DFT results

Hf4InSnC2 (P-6m2) | r2SCAN | colour CIELAB (L*) 75 | colour CIELAB (a*) 2 | colour CIELAB (b*) 1 | colour CIELAB (C*) 2